gas-phase dissociative ionization e⁻ + TaF5(NMe3) → TaF5⁺ + NMe3 + 2 e⁻
functional: PBE0-D3(BJ)//ωB97X-D3(BJ)
remark: not checked against measurements
thermochemical threshold energy at 0 K: 14.59 eV

reaction MoF6* + Si* → MoF5* + SiF* on Si-terminated hexagonal MoSi2(10-11)
functional: r2SCAN+rVV10//rev-vdW-DF2
remark: the same calculation in rev-vdW-DF2 missed its lab check; the surface itself rearranges; a lower path, on which other bonds change too, may exist; only an estimate, as no saddle converged; further bonds break past the saddle
activation barrier from the separately adsorbed reactants: 1.12 eV

SiO2 (amorphous, F coverage 4.1 nm⁻²), etch step (*O)2SiF2 + H(g) → (*O)SiHF2 + *O• (H• breaking the Si-O back bond, from the Si side), at a site with one Si that starts bonded to F at 1.56, F at 1.58, O at 1.60 and O at 1.61 Å, whose 1.60 Å bond breaks, 1.45 nm² cell
functional: HSE06-D3(BJ)//r2SCAN+rVV10 with a ωB97M-V cluster correction
remark: not checked against measurements; one patch of a glass that a learned potential made; one site of one small amorphous model; the surface is metastable, as it has a lower form
adsorption energy before reaction (negative if bound): 0.03 eV
reaction energy (from the separated reactants to the product): 1.97 eV

a free-standing (001) film of 2 cation layers cut from polar orthorhombic (Pca21) HfO2, polar axis c, with 2 H2O taken up on each face per 26 Å² cell, faces named by its polarization as cut
functional: r2SCAN+rVV10
remark: not checked against measurements; the film left that phase as it relaxed, and what it became depends on the search
effective coordination number in cation layer 1 (counted from the polarization's positive face): 6.7
effective coordination number in cation layer 2 (counted from the polarization's positive face): 6.7

polar orthorhombic (Pca21) HfO2 with Ca on 3.12% of the cation sites and Nb on 6.25% of the cation sites, stress-free, one quasi-random Hf29Nb2CaO64 cell, single domain, axis 1 the long one and 3 along the polarization as counted from fluorite
functional: DFT-r2SCAN
remark: not checked against measurements
elastic constant C11: 366 GPa
elastic constant C22: 403 GPa
elastic constant C33: 396 GPa
elastic constant C23: 129 GPa
elastic constant C13: 105 GPa
elastic constant C12: 139 GPa

elementary step CNH2* + * → CNH* + H* on Mo(111)
functional: optB88-vdW//rev-vdW-DF2
remark: not checked against measurements
reaction energy (each species adsorbed separately): -0.41 eV

hydroxylated ZrO2(-111) in the monoclinic phase, with 4.5 bridging OH/nm², inhibitor layer of bis(dimethylamino)dimethylsilane (bound by SiMe2(NMe2)2 + H* → SiC4H12N* + C2H7N), 1.33 nm² cell
functional: optB88-vdW//r2SCAN+rVV10
remark: r2SCAN+rVV10 missed its lab check on layers' densities and losses
saturation coverage (until sites run out or further molecules gain over 0.5 eV less than the first): 2.3 molecules per nm²

RuAl (Pm-3m), Cu migration by the vacancy mechanism, on Ru's site, paired with a vacancy of Ru
functional: RPBE on r2SCAN geometries
remark: not checked against measurements
solute-vacancy binding energy (positive if they attract): 0.19 eV

amorphous In-Ga-Zn oxide (In:Ga:Zn = 2:1:2), H atom (neighbours In at 1.91 Å (which has 4 O), In at 1.93 Å (5 O); nearest O at 2.64 and 2.80 Å) at an O vacancy holding one H (charge 0; as H on metal; the missing O was bonded to 3 In and 1 Ga; nearest metals Ga at 1.8 Å, In at 2.4 Å, In at 2.5 Å, In at 2.6 Å and Ga at 3.4 Å)
functional: DFT-r2SCAN
remark: a learned potential made the glass; it may ionize in a larger cell; this form is never the stable one in HSE06
net s spin on the atom (in its PAW sphere): 0.024 electrons

gas-phase ion-pair dissociation e⁻ + SiHI → SiI⁺ + H⁻ + e⁻
functional: PBE0-D3(BJ)//ωB97X-D3(BJ)
remark: not checked against measurements
thermochemical threshold energy at 0 K: 9.64 eV

amorphous In-Ga-Zn oxide (In:Ga:Zn = 5:1:6), In atom (neighbours O at 2.01, 2.04, 2.22 and 2.51 Å; H at 1.89 Å; nearest metal In at 3.22 Å; 1.89 Å from the defect) at an O vacancy holding one H (charge +1; as H on metal; the missing O was bonded to 2 In and 2 Zn; nearest metals Zn at 2.0 Å, In at 2.2 Å, Zn at 2.2 Å, In at 2.3 Å and Ga at 3.7 Å)
functional: r2SCAN ΔSCF
remark: not checked against measurements; a learned potential made the glass; without the cell's charged background, about 0.2 eV higher per unit of positive charge
core-level In 3d binding-energy shift (relative to its element's mean in the defect-free film): 0.20 eV

bare Ru(0001), reaction HfCpCl3 → Hf(C5H5)Cl2* + Cl* (HfCpCl3 = trichloro(cyclopentadienyl)hafnium) at a full inhibitor layer of aniline (bound by aniline → C6H6N* + ½ H2; 1.9 per nm²), less one molecule per cell,, 1.57 nm² cell, gas at 10 Pa
functional: transition-state theory on rev-vdW-DF2//r2SCAN+rVV10
remark: not checked against measurements; an unconfirmed saddle; the product can fall back, so it assumes a further step that takes 1 s; with estimated vibrations
log10 of the net rate per site in s⁻¹, ignoring competing reactions (150 °C): 3.9
log10 of the net rate per site in s⁻¹, ignoring competing reactions (250 °C): 3.5
log10 of the net rate per site in s⁻¹, ignoring competing reactions (350 °C): 3.1